{"formula": "SrPdS", "sg": "I41md", "xc": "PET-OMat-S (machine-learned potential)", "shear modulus (Hill average) [GPa]": 24.86, "Young's modulus (Hill average) [GPa]": 66.59, "elastic constant C11 [GPa]": 104.5, "elastic constant C12 [GPa]": 42.59, "elastic constant C13 [GPa]": 53.22, "elastic constant C33 [GPa]": 117.5}
{"formula": "MgZn6S7", "sg": "R3m", "xc": "HSE06", "lattice constant a [Å]": 3.847, "lattice constant c [Å]": 66.16, "density [g/cm³]": 3.766, "mean distance to the nearest neighbour [Å]": 2.351}
{"formula": "Hf2FeIr3", "sg": "Cmmm", "case": "uniaxial strain ∥ [001]: -0.75%", "xc": "HSE06", "calculated band gap [eV]": 0.00}
{"formula": "V6WSi", "sg": "Pm-3", "xc": "r²SCAN+rVV10", "formation energy [eV/atom]": -0.24}
{"formula": "CaGa2SSe3", "sg": "P1", "xc": "r2SCAN", "formation energy [eV/atom]": -1.16}
{"formula": "BaAg2PbSi", "sg": "I4mm", "xc": "HSE06", "remark": "doubtful: it includes the strain energy of another functional's geometry", "formation energy [eV/atom]": -0.25}
{"formula": "Ge6SnSSe6", "sg": "R3m", "xc": "r2SCAN", "elastic constant C33 [GPa]": 21.80, "elastic constant C44 [GPa]": 26.95, "Poisson's ratio (Hill average)": 0.235, "longitudinal speed of sound in a polycrystal [km/s]": 3.290, "transverse speed of sound in a polycrystal [km/s]": 1.936, "elastic Debye temperature [K]": 221.2}
{"formula": "TaIr3Al2", "sg": "P4/mmm", "xc": "LDA", "remark": "doubtful: it includes the strain energy of another functional's geometry", "formation energy [eV/atom]": -0.89}
{"formula": "BaPtNiAl5", "sg": "Imm2", "xc": "PBEsol", "density of states within about 0.2 eV of the Fermi level [states/eV per atom]": 0.325}
{"formula": "Cu2CdSiS3Te", "sg": "Cm", "xc": "PBEsol+D3(BJ)", "hole mass (harmonic mean over directions) [m_e]": 0.752}
{"formula": "WMo3VC5", "sg": "Amm2", "xc": "r2SCAN", "density of states within about 0.2 eV of the Fermi level [states/eV per atom]": 0.377}
{"formula": "BeMgGe2P4", "sg": "I-4", "xc": "PET-OMAD-S (machine-learned potential)", "formation energy [eV/atom]": -0.24}
{"formula": "TiNb3Ga4", "sg": "Pmm2", "case": "(001) biaxial strain, ε = +3%", "xc": "HSE06", "calculated band gap [eV]": 0.00}
{"formula": "SrFe2Se6", "sg": "P-31m", "xc": "r2SCAN", "remark": "doubtful", "volume [Å³/atom]": 25.1}
{"formula": "LiLa2FeO6", "sg": "R-3", "case": "uniaxial strain ∥ [0001]: -0.75%", "xc": "mBJ", "remark": "not the ground state", "net magnetic moment [μB/atom]": 0.30}
{"formula": "In2Al6AsPSb6", "sg": "Cm", "case": "(001) biaxial strain, ε = -1.5%", "xc": "PET-OMat-S (machine-learned potential)", "volume [Å³/atom]": 28.9}
{"formula": "Cu2Ge3", "sg": "P6_3/mmc", "xc": "PBEsol", "volume [Å³/atom]": 16.0}
{"formula": "W2VSe6", "sg": "Cm", "xc": "MACE-MPA-0 (machine-learned potential)", "remark": "doubtful: it includes the strain energy of another functional's geometry", "formation energy [eV/atom]": -0.59}
{"formula": "V2TiMoS8", "sg": "Pmm2", "xc": "r2SCAN", "remark": "doubtful: it includes the strain energy of another functional's geometry", "formation energy [eV/atom]": -1.08}
{"formula": "AgCu", "sg": "P4/mmm", "xc": "HSE06", "density of states within about 0.2 eV of the Fermi level [states/eV per atom]": 0.221}
{"formula": "Pb4Zn3Se7", "sg": "R3m", "case": "at 4 GPa", "xc": "PBEsol", "density of states within about 0.4 eV of the Fermi level [states/eV per atom]": 0.116}
{"formula": "LaCrC2", "sg": "Amm2", "xc": "PBEsol", "density of states within about 0.2 eV of the Fermi level [states/eV per atom]": 0.385, "mean Fermi velocity [10⁵ m/s]": 2.354, "spin polarisation near the Fermi level [%]": 5.66, "shear modulus (Hill average) [GPa]": 72.07, "Young's modulus (Hill average) [GPa]": 185.0, "largest spin moment on one atom [μB]": 1.436}
{"formula": "Cd4GeSiO8", "sg": "P2/m", "xc": "mBJ", "calculated band gap [eV]": 2.72}
{"formula": "orthorhombic magnesium silicon nitride", "case": "at 2 GPa", "xc": "PBEsol", "volume [Å³/atom]": 10.5}